Simulation summary

Compound & Symmetry & System & Method & Result \\
\hline
Pd-Ni compound Pd$_{5}$Ni & P4/mmm & (110)-oriented surface, 5.8 Å thin film & r2SCAN meta-GGA & nearest-neighbor distance averaged over all atoms 2.629 Å; slab thickness d between the centres of the outermost atoms 3.906 Å; separation of the closest pair of atoms 2.498 Å \\
strontium tin sulfide (Sr$_{2}$SnS$_{3}$) & C2/c & (001)-oriented surface, 4.0 Å thin film & HSE06 hybrid DFT & nearest-neighbor distance averaged over all atoms 2.681 Å; slab thickness d between the centres of the outermost atoms 2.464 Å; separation of the closest pair of atoms 2.431 Å \\
CdSnO3 & R3c & (11-20) surface, 5.5 Å film & HSE06 hybrid DFT & nearest-neighbor distance averaged over all atoms 2.044 Å; slab thickness d between the centres of the outermost atoms 4.688 Å; separation of the closest pair of atoms 1.970 Å \\
Y-Zn-Al compound Y$_{4}$ZnAl$_{3}$ & P4/mmm & (110)-oriented surface, 5.0 Å thin film & r2SCAN meta-GGA & nearest-neighbor distance averaged over all atoms 3.027 Å; slab thickness d between the centres of the outermost atoms 3.263 Å; separation of the closest pair of atoms 2.941 Å \\
strontium tantalum oxide (Sr$_{2}$TaO$_{4}$) & I4/mmm & (100)-oriented surface, 10.0 Å thin film & r2SCAN meta-GGA & nearest-neighbor distance averaged over all atoms 2.131 Å; slab thickness d between the centres of the outermost atoms 8.052 Å; separation of the closest pair of atoms 1.968 Å \\
CsKAgSb & Ama2 & (110) surface, 10.2 Å film & r2SCAN meta-GGA & nearest-neighbor distance averaged over all atoms 3.118 Å; slab thickness d between the centres of the outermost atoms 9.501 Å; separation of the closest pair of atoms 2.654 Å \\
Mg-Rh-Ga compound Mg$_{3}$RhGa$_{2}$ & Immm & (001)-oriented surface, 7.7 Å thin film & r2SCAN meta-GGA & nearest-neighbor distance averaged over all atoms 2.674 Å; slab thickness d between the centres of the outermost atoms 5.398 Å; separation of the closest pair of atoms 2.556 Å \\
Sr2GeO4 & Fddd & (010) surface, 10.4 Å film & HSE06 hybrid DFT & nearest-neighbor distance averaged over all atoms 1.940 Å; slab thickness d between the centres of the outermost atoms 9.700 Å; separation of the closest pair of atoms 1.748 Å \\
strontium nickel phosphide (SrNi$_{4}$P$_{2}$) & Cmmm & (110)-oriented surface, 14.9 Å thin film & r2SCAN meta-GGA & nearest-neighbor distance averaged over all atoms 2.292 Å; slab thickness d between the centres of the outermost atoms 14.03 Å; separation of the closest pair of atoms 2.098 Å \\
LaAuSTe & R$\bar{3}$m & sheet, layer count 2 & rVV10 & nearest-neighbor distance averaged over all atoms 2.808 Å; height difference Δz between the highest and lowest atoms 21.02 Å; average spacing between adjacent layers 12.17 Å \\
Rh-Ni-Al compound Rh$_{2}$NiAl$_{3}$ & P4/mmm & (110)-oriented surface, 4.2 Å thin film & r2SCAN meta-GGA & nearest-neighbor distance averaged over all atoms 2.486 Å; slab thickness d between the centres of the outermost atoms 2.148 Å; separation of the closest pair of atoms 2.438 Å \\
cadmium hafnium fluoride (CdHfF$_{6}$) & Fm$\bar{3}$m & (001)-oriented surface, 4.2 Å thin film & HSE06 hybrid DFT & nearest-neighbor distance averaged over all atoms 2.030 Å; slab thickness d between the centres of the outermost atoms 3.873 Å; separation of the closest pair of atoms 1.937 Å \\